Simulation summary

[r²SCAN] stack of monoclinic HfO2(001) between TaN(001) electrodes, interface (1) (remark: one small model of the interface): areal number density of N-Hf interface bonds (electrode to oxide) = 3.0 per nm², average length of interfacial N-Hf bonds between electrode and oxide = 2.35 angstrom, areal number density of Ta-Hf interface bonds (electrode to oxide) = 0.8 per nm², average length of interfacial Ta-Hf bonds between electrode and oxide = 3.30 angstrom, areal number density of Ta-O interface bonds (electrode to oxide) = 9.1 per nm², average length of interfacial Ta-O bonds between electrode and oxide = 2.14 angstrom